Calculated properties

HSE06-D3(BJ)//r2SCAN+rVV10 predicts that the reaction Ru(tmm)(CO)3 → Ru(tmm)(CO)2* + CO (Ru(tmm)(CO)3 = tricarbonyl(trimethylenemethane)ruthenium) at a full inhibitor layer of (dimethylamino)dimethyl(3,3,3-trifluoropropyl)silane (bound by SiMe2(C2H4CF3)(NMe2) + H* → SiC5H10F3* + C2H7N; 2.1 per nm²), less one molecule per cell, on amorphous SiO2 with 4.1 OH per nm² (1.45 nm² cell) (remark: not checked against measurements; one patch of a glass that a learned potential made; the slab has a lower form) has a saddle-point energy relative to the isolated reactants of 1.16 eV, an activation barrier from the adsorbed state of 1.90 eV, an inhibitor-induced shift in transition-state energy (inhibited minus uninhibited surface, each at its best site) of 0.21 eV, a ΔE_r for forming the adsorbed products from the non-interacting reactants of 0.87 eV and a reaction energy to the fully separated products, referenced to the separated reactants of 0.98 eV. optB88-vdW//r2SCAN+rVV10 gives the reaction [C9H16N2]* + Ru(tmm)(CO)3 → [C9H16N2]Ru(tmm)(CO)2* + CO (Ru(tmm)(CO)3 = tricarbonyl(trimethylenemethane)ruthenium) at a full inhibitor layer of 1,3-diisopropylimidazol-2-ylidene (bound by IiPr → IiPr*; 1.3 per nm²) on Cu(111) (clean surface) (1.48 nm² periodic slab model) (remark: not checked against measurements; from a constrained structure, not a true saddle) a saddle-point energy relative to the isolated reactants of 3.18 eV and an activation barrier from the adsorbed state of 3.82 eV. rev-vdW-DF2//r2SCAN+rVV10 gives the reaction [C6H6N]* + ZrCp(NMe2)3 → NMe2* + [C6H6N]Zr(C5H5)(NMe2)2* (ZrCp(NMe2)3 = (cyclopentadienyl)tris(dimethylamido)zirconium) at a full inhibitor layer of aniline (bound by aniline → C6H6N* + ½ H2; 4.5 per nm²), less one molecule per cell, on bare TiN(100) (1.78 nm² cell) (remark: not checked against measurements) a saddle-point energy relative to the isolated reactants of 1.67 eV and an activation barrier from the adsorbed state of 2.37 eV. HSE06-D3(BJ)//r2SCAN+rVV10 predicts that the reaction [C6H5N]H* + Hf(NMe2)4 → [C6H5N]Hf(NMe2)3* + HNMe2 (Hf(NMe2)4 = tetrakis(dimethylamido)hafnium) at a full inhibitor layer of aniline (bound by aniline + OH* → C6H6N* + H2O; 3.3 per nm²) on La2O3(0001) (hexagonal, hydroxylated, 10.0 OH/nm²) (1.20 nm² periodic slab model) (remark: not checked against measurements; a higher saddle may lie on the way; an unconfirmed saddle; other bonds change too; the slab has a lower form; the surface has many forms, and lower ones may exist; the true top may be higher) has a saddle-point energy relative to the isolated reactants of 0.90 eV and an activation barrier from the adsorbed state of 1.75 eV. r2SCAN+rVV10 gives the reaction [C4H9S]* + MoO2Cl2 → Cl* + [C4H9S]MoO2Cl* at a full inhibitor layer of butanethiol (bound by BuSH → C4H9S* + ½ H2; 6.1 per nm²) on bare W(110) (1.48 nm² cell) (remark: not checked against measurements; the top may be a constrained point on the way into the layer) a saddle-point energy relative to the isolated reactants of 1.37 eV. r2SCAN+rVV10 predicts that the reaction Ru(EtCp)2 → C14H17Ru* + H* (by C-H scission; Ru(EtCp)2 = bis(ethylcyclopentadienyl)ruthenium) at a full inhibitor layer of pyridine (bound by pyridine → C5H4N* + H*; 2.0 per nm²) on a-MoO3 surface (4.1 OH nm⁻²) representing the native oxide of molybdenum (1.46 nm² periodic slab model) (remark: not checked against measurements; a higher saddle may lie on the way; a structure isn't fully relaxed; from a constrained structure, not a true saddle; its electronic state is in doubt; one patch of a glass that a learned potential made) has a saddle-point energy relative to the isolated reactants of 2.76 eV, an activation barrier from the adsorbed state of 3.73 eV and an inhibitor-induced shift in transition-state energy (inhibited minus uninhibited surface, each at its best site) of 2.70 eV. HSE06-D3(BJ)//r2SCAN+rVV10 gives the reaction O-[C4H12NSi]* + MoO2Cl2 → O-MoOCl2(O[C4H12NSi])* at a full inhibitor layer of bis(dimethylamino)dimethylsilane (bound by SiMe2(NMe2)2 + H* → SiC4H12N* + C2H7N; 1.7 per nm²) on a-HfO2 slab with 6.7 surface OH per nm² (1.19 nm² periodic slab model) (remark: not checked against measurements; an unconfirmed saddle; one patch of a glass that a learned potential made) a saddle-point energy relative to the isolated reactants of 0.78 eV and an activation barrier from the adsorbed state of 2.51 eV. rev-vdW-DF2//r2SCAN+rVV10 predicts that the reaction O-[C4H11Si]* + MoO2Cl2 → O-MoOCl2(O[C4H11Si])* at a full inhibitor layer of butylsilane (bound by SiH3(nBu) + H* → SiC4H11* + H2; 2.7 per nm²), less one molecule per cell, on a-Al2O3 slab with 7.2 surface OH per nm² (1.11 nm² periodic slab model) (remark: not checked against measurements; an unconfirmed saddle; one patch of a glass that a learned potential made; the slab has a lower form; the top may be a constrained point on the way into the layer) has a saddle-point energy relative to the isolated reactants of -0.03 eV and an activation barrier from the adsorbed state of 0.54 eV. r2SCAN+rVV10 predicts that the reaction RuO4 → RuO3* + O* at a full inhibitor layer of (dimethylamino)dimethyl(octyl)silane (bound by SiMe2(nOct)(NMe2) → SiC12H28N* + ½ H2; 1.9 per nm²), less one molecule per cell, on bare Ru(0001) (1.57 nm² cell) (remark: not checked against measurements; the reference layer relaxed to a lower form) has a saddle-point energy relative to the isolated reactants of -5.00 eV, an inhibitor-induced shift in transition-state energy (inhibited minus uninhibited surface, each at its best site) of 0.26 eV and a ΔE_r for forming the adsorbed products from the non-interacting reactants of -5.78 eV.